DFT results

With rVV10, we obtain for Co6CrV (space group P-6m2) a volume of 11 Å³/atom. Calculations on CrP2 (space group P6_3/mmc) with r2SCAN yield a volume of 14 Å³/atom. With EAM (force field), we obtain for PtCo3 (space group Pm-3m) a volume of 12 Å³/atom. Calculations on Fe4V3TiTa4 (space group P2/m) with OFR2 yield a volume of 14 Å³/atom. Calculations on PdGe3 (space group Pmmn) with PET-OMat-S (machine-learned potential) (remark: doubtful: it relaxed to a cell whose proportions differ from the given one's by over 8%) yield a volume of 18 Å³/atom. Calculations on Zr2NbSiC4 (space group P3m1) with MACE-MPA-0 (machine-learned potential) yield a volume of 15 Å³/atom. Calculations on BaRu2GeP (space group I4mm) with PET-OMAD-S (machine-learned potential) yield a volume of 20 Å³/atom. With LDA, we obtain for TiMoS2Te2 (space group P-6m2) a volume of 20 Å³/atom. With PET-OMAD-S (machine-learned potential), we obtain for Cr2Ta5 (space group R-3m) (biaxially strained by -0.75% in the (0001) plane) a volume of 16 Å³/atom. Calculations on Rh3MnHf4 (space group P4/mmm) (+1.6% strain applied along the [110] axis) with PET-OMAD-S (machine-learned potential) yield a volume of 17 Å³/atom. With MACE-MPA-0 (machine-learned potential), we obtain for BaFePtP2 (space group F222) a volume of 20 Å³/atom. Calculations on SnTiS4 (space group P2/m) with optB88-vdW yield a volume of 21 Å³/atom. Calculations on Fe3Sn2 (space group R-3m) with MACE-MPA-0 (machine-learned potential) yield a volume of 16 Å³/atom. Calculations on SnIn2C (space group P6_3/mmc) with BEEF-vdW yield a volume of 21 Å³/atom. Calculations on CsIF6 (space group R-3m) with HSE06 yield a volume of 22 Å³/atom. Calculations on In3AuAs2S2 (space group P-4m2) with PBEsol yield a volume of 26 Å³/atom.